{"compound": "Cu2GeTe2Se", "space_group": "Cc, #9", "system": "temperature: 300", "method": "HSE06 hybrid DFT", "four-phonon contribution to the total scattering rate of heat-carrying phonons at 300 K (HSE06) [%]": 11.3, "mean free path above which phonons carry half of the heat at 300 K (Boltzmann transport, HSE06) [nm]": 115.5}